optB86b-vdW predicts that Lu substituting for Ag in alpha′-Ag3In (Pm-3m) (1 in 24) (remark: doubtful) has an electronic DOS in a window of about ±0.4 eV centered on the Fermi energy of 0.334 states/eV per atom.